Simulation summary

ferroelectric orthorhombic hafnium dioxide, tin in an interstitial position, in the lowest form on its migration path | HSE06 (remark: depends on the cell's size; not checked against measurements) | lowest diagonal component of the elastic dipole tensor in its principal axes, for charge state +4 and a Fermi level at the valence band edge (positive if it swells the crystal) 28.2 eV | intermediate principal value of the elastic dipole tensor (positive = expansive) for charge state +4, Fermi level at the VBM 37.6 eV | maximum eigenvalue of the elastic dipole tensor P$_{ij}$ for q = +4 and E$_F$ = E$_{VBM}$ (positive = expansive) 60.8 eV
HfZrO$_4$ (hafnium zirconate) (space group Pc), hydrogen–oxygen defect pair ($\mathrm{H_{i}}$–$\mathrm{O_{i}}$), an ordered alloy, in its lowest form at each charge | HSE06 (remark: not checked against measurements) | lowest diagonal component of the elastic dipole tensor in its principal axes, for charge state -3 and a Fermi level at the valence band edge (positive if it swells the crystal) 1.9 eV | intermediate principal value of the elastic dipole tensor (positive = expansive) for charge state -3, Fermi level at the VBM 17.5 eV | maximum eigenvalue of the elastic dipole tensor P$_{ij}$ for q = -3 and E$_F$ = E$_{VBM}$ (positive = expansive) 26.9 eV
4H-SiC (space group P63mc), Mn on Si's site, in its lowest form at each charge | r2SCAN (remark: not checked against measurements) | lowest eigenvalue of the elastic dipole tensor in charge state 0 (positive for lattice expansion) 1.3 eV | P$_2$ (q = 0), elastic dipole tensor eigenvalue with P$_1$ ≤ P$_2$ ≤ P$_3$ (positive for expansion) 1.3 eV | largest eigenvalue of the defect force-dipole tensor at charge 0 (positive when the defect expands the lattice) 9.1 eV
AlN (aluminium nitride), carbon–hydrogen defect pair ($\mathrm{C_{N}}$–$\mathrm{H_{i}}$), in its lowest form at each charge | HSE06 (remark: not checked against measurements) | lowest diagonal component of the elastic dipole tensor in its principal axes, for charge state +1 and a Fermi level at the valence band edge (positive if it swells the crystal) 3.0 eV | intermediate principal value of the elastic dipole tensor (positive = expansive) for charge state +1, Fermi level at the VBM 8.4 eV | maximum eigenvalue of the elastic dipole tensor P$_{ij}$ for q = +1 and E$_F$ = E$_{VBM}$ (positive = expansive) 10.2 eV
beta-Ga2O3 (space group C2/m), C on O's site next to F on O's site, in its lowest form at each charge | HSE06 (remark: not checked against measurements) | lowest diagonal component of the elastic dipole tensor in its principal axes, for charge state -1 and a Fermi level at the valence band edge (positive if it swells the crystal) 11.8 eV | intermediate principal value of the elastic dipole tensor (positive = expansive) for charge state -1, Fermi level at the VBM 14.7 eV | maximum eigenvalue of the elastic dipole tensor P$_{ij}$ for q = -1 and E$_F$ = E$_{VBM}$ (positive = expansive) 14.9 eV
GaN (gallium(III) nitride), boron–fluorine defect pair ($\mathrm{B_{Ga}}$–$\mathrm{F_{N}}$), in its lowest form at each charge | r2SCAN (remark: not checked against measurements) | lowest eigenvalue of the elastic dipole tensor in charge state 0 (positive for lattice expansion) -19.6 eV | P$_2$ (q = 0), elastic dipole tensor eigenvalue with P$_1$ ≤ P$_2$ ≤ P$_3$ (positive for expansion) -19.6 eV | largest eigenvalue of the defect force-dipole tensor at charge 0 (positive when the defect expands the lattice) 12.7 eV
monoclinic zirconium oxide, silicon–hydrogen defect pair ($\mathrm{Si_{Zr}}$–$\mathrm{H_{i}}$), in its lowest form at each charge | r2SCAN (remark: not checked against measurements) | lowest diagonal component of the elastic dipole tensor in its principal axes, for charge state +1 and a Fermi level at the valence band edge (positive if it swells the crystal) -2.6 eV | intermediate principal value of the elastic dipole tensor (positive = expansive) for charge state +1, Fermi level at the VBM 5.5 eV | maximum eigenvalue of the elastic dipole tensor P$_{ij}$ for q = +1 and E$_F$ = E$_{VBM}$ (positive = expansive) 13.0 eV
InGaZnO4 (space group P2/m), Re on Ga's site, with its cations ordered, in its lowest form at each charge | DD-r2SCAN (remark: the supercell may bias an open shell's anisotropy; not checked against measurements) | lowest diagonal component of the elastic dipole tensor in its principal axes, for charge state +3 and a Fermi level at the valence band edge (positive if it swells the crystal) 9.6 eV | intermediate principal value of the elastic dipole tensor (positive = expansive) for charge state +3, Fermi level at the VBM 13.7 eV | maximum eigenvalue of the elastic dipole tensor P$_{ij}$ for q = +3 and E$_F$ = E$_{VBM}$ (positive = expansive) 24.7 eV
Ge (germanium), nitrogen–oxygen defect pair ($\mathrm{N_{Ge}}$–$\mathrm{O_{i}}$), in its lowest form at each charge | DD-r2SCAN | lowest diagonal component of the elastic dipole tensor in its principal axes, for charge state -1 and a Fermi level at the valence band edge (positive if it swells the crystal) -13.3 eV | intermediate principal value of the elastic dipole tensor (positive = expansive) for charge state -1, Fermi level at the VBM -4.4 eV | maximum eigenvalue of the elastic dipole tensor P$_{ij}$ for q = -1 and E$_F$ = E$_{VBM}$ (positive = expansive) 9.3 eV
beta-trisilicon tetranitride, phosphorus-on-silicon substitution, in its lowest form at each charge | r2SCAN (remark: not checked against measurements) | lowest diagonal component of the elastic dipole tensor in its principal axes, for charge state +1 and a Fermi level at the valence band edge (positive if it swells the crystal) -6.2 eV | intermediate principal value of the elastic dipole tensor (positive = expansive) for charge state +1, Fermi level at the VBM -4.9 eV | maximum eigenvalue of the elastic dipole tensor P$_{ij}$ for q = +1 and E$_F$ = E$_{VBM}$ (positive = expansive) -3.4 eV
α-aluminium oxide, cobalt in an interstitial position, in its lowest form at each charge | DD-r2SCAN (remark: not checked against measurements) | lowest diagonal component of the elastic dipole tensor in its principal axes, for charge state +3 and a Fermi level at the valence band edge (positive if it swells the crystal) 6.0 eV | intermediate principal value of the elastic dipole tensor (positive = expansive) for charge state +3, Fermi level at the VBM 6.0 eV | maximum eigenvalue of the elastic dipole tensor P$_{ij}$ for q = +3 and E$_F$ = E$_{VBM}$ (positive = expansive) 48.0 eV
diamond cubic Si (space group Fd-3m), interstitial Hf, in its lowest form at each charge | DD-r2SCAN (remark: the spin is unsure) | lowest eigenvalue of the elastic dipole tensor in charge state 0 (positive for lattice expansion) 6.8 eV | P$_2$ (q = 0), elastic dipole tensor eigenvalue with P$_1$ ≤ P$_2$ ≤ P$_3$ (positive for expansion) 7.1 eV | largest eigenvalue of the defect force-dipole tensor at charge 0 (positive when the defect expands the lattice) 7.1 eV
diamond (carbon), germanium–oxygen defect pair ($\mathrm{Ge_{C}}$–$\mathrm{O_{C}}$), in its lowest form at each charge | DD-r2SCAN | lowest eigenvalue of the elastic dipole tensor in charge state 0 (positive for lattice expansion) 10.2 eV | P$_2$ (q = 0), elastic dipole tensor eigenvalue with P$_1$ ≤ P$_2$ ≤ P$_3$ (positive for expansion) 33.4 eV | largest eigenvalue of the defect force-dipole tensor at charge 0 (positive when the defect expands the lattice) 65.4 eV
α-quartz SiO2 (space group P3221), interstitial S, in the lowest form on its migration path | PBEsol (remark: a rival form or path lies close; not checked against measurements) | lowest diagonal component of the elastic dipole tensor in its principal axes, for charge state -2 and a Fermi level at the valence band edge (positive if it swells the crystal) 2.4 eV | intermediate principal value of the elastic dipole tensor (positive = expansive) for charge state -2, Fermi level at the VBM 5.4 eV | maximum eigenvalue of the elastic dipole tensor P$_{ij}$ for q = -2 and E$_F$ = E$_{VBM}$ (positive = expansive) 10.4 eV
sinoite (disilicon dinitride oxide), fluorine–vacancy defect pair ($\mathrm{F_{O}}$–$\mathrm{Vac_{Si}}$), in its lowest form at each charge | DD-r2SCAN (remark: the supercell may bias an open shell's anisotropy; not checked against measurements) | lowest diagonal component of the elastic dipole tensor in its principal axes, for charge state -1 and a Fermi level at the valence band edge (positive if it swells the crystal) 1.8 eV | intermediate principal value of the elastic dipole tensor (positive = expansive) for charge state -1, Fermi level at the VBM 4.2 eV | maximum eigenvalue of the elastic dipole tensor P$_{ij}$ for q = -1 and E$_F$ = E$_{VBM}$ (positive = expansive) 8.7 eV
L12 scandium trialuminide (space group Pm-3m), rhodium-on-aluminum substitution | PBEsol (remark: not checked against measurements) | lowest eigenvalue of the elastic dipole tensor (positive for lattice expansion) -3.5 eV | median of the three elastic dipole tensor eigenvalues (positive when the crystal tends to expand) -0.9 eV | elastic dipole tensor, max. principal value (> 0 for expansion) -0.9 eV
bixbyite indium sesquioxide (space group Ia-3), aluminum-on-indium substitution, in its lowest form at each charge | r2SCAN (remark: the supercell may bias an open shell's anisotropy; not checked against measurements) | lowest diagonal component of the elastic dipole tensor in its principal axes, for charge state +1 and a Fermi level at the valence band edge (positive if it swells the crystal) -13.2 eV | intermediate principal value of the elastic dipole tensor (positive = expansive) for charge state +1, Fermi level at the VBM -9.7 eV | maximum eigenvalue of the elastic dipole tensor P$_{ij}$ for q = +1 and E$_F$ = E$_{VBM}$ (positive = expansive) -9.1 eV